Simulation summary

an isolated pair of neutral W atoms, lowest electronic state found, relative to the separate atoms / scalar-relativistic PBE0 (remark: not checked against measurements; lacks spin-orbit coupling, which matters here) / interaction energy (1.8 Å apart): -1.327 eV / interaction energy (2 Å apart): -3.214 eV